{"compound": "Zr2Pt3S3Se7", "space_group": "P3m1", "system": "As_Se defect (site 7 of 7), with 4.76% arsenic", "method": "r2SCAN+D3(BJ)", "unit-cell parameter a [Å]": 3.705, "lattice parameter c [Å]": 27.26, "average of the 3 shortest interatomic distances from the doping site [Å]": 2.476, "relative change in volume per atom [%]": -1.230}